NiVO(PO4) (space group C2/c, #15) / r²SCAN+U / max. atomic moment: 1.72 μ_B / saturation magnetization: 0.53 T / energy of the lowest non-ferromagnetic order relative to the ferromagnetic state: 6.7 meV per magnetic atom
MgFe3V2O8 (space group C2/m, #12) / DFT-r2SCAN (remark: the magnetic order is undecided) / max. atomic moment: 3.66 μ_B / saturation magnetization: 0.06 T / modulus of the electron spin polarization P(E_F): 2 % / energy of the lowest non-ferromagnetic order relative to the ferromagnetic state: -217 meV per magnetic atom
TlGd3O6 (space group C2/m, #12) / DFT-r2SCAN / max. atomic moment: 6.85 μ_B / saturation magnetization: 0.00 T / energy of the lowest non-ferromagnetic order relative to the ferromagnetic state: -2.7 meV per magnetic atom
CsFeSe2 (space group I-42d, #122) / r²SCAN+rVV10 / max. atomic moment: 3.42 μ_B / saturation magnetization: 0.00 T
PbMnO(BO3) (space group Pnma, #62) / DFT-PBEsol / max. atomic moment: 3.07 μ_B / saturation magnetization: 0.00 T / energy of the lowest non-ferromagnetic order relative to the ferromagnetic state: -3 meV per magnetic atom
V4O2NH (space group Pm, #6) / DFT-r2SCAN / max. atomic moment: 1.73 μ_B / saturation magnetization: 0.11 T / modulus of the electron spin polarization P(E_F): 64 % / energy of the lowest non-ferromagnetic order relative to the ferromagnetic state: -174 meV per magnetic atom
Co2BeSi (space group Fm-3m, #225) / DFT-r2SCAN / max. atomic moment: 0.39 μ_B / saturation magnetization: 0.00 T / modulus of the electron spin polarization P(E_F): 0.0 % / energy of the lowest non-ferromagnetic order relative to the ferromagnetic state: -10 meV per magnetic atom
NiMnCl4 (space group Imma, #74) / DFT-PBE / max. atomic moment: 4.36 μ_B / saturation magnetization: 0.26 T
V2CrC2 (space group Cmcm, #63) / DFT-r2SCAN / max. atomic moment: 0.61 μ_B / saturation magnetization: 0.00 T / modulus of the electron spin polarization P(E_F): 0.0 % / energy of the lowest non-ferromagnetic order relative to the ferromagnetic state: -6 meV per magnetic atom
SmScSi (space group P4/nmm) / DFT-PBE (remark: 4f moments left out) / max. atomic moment: 0.24 μ_B / saturation magnetization: 0.16 T / modulus of the electron spin polarization P(E_F): 44 % / energy of the lowest non-ferromagnetic order relative to the ferromagnetic state: 15.8 meV per magnetic atom
NaMn2F6 (space group Pmn21) / DFT-r2SCAN / max. atomic moment: 3.79 μ_B / saturation magnetization: 0.90 T / modulus of the electron spin polarization P(E_F): 100 % / energy of the lowest non-ferromagnetic order relative to the ferromagnetic state: 32 meV per magnetic atom
CuFe3O6 (space group R32, #155) / DFT-r2SCAN / max. atomic moment: 3.82 μ_B / saturation magnetization: 0.00 T / energy of the lowest non-ferromagnetic order relative to the ferromagnetic state: -149 meV per magnetic atom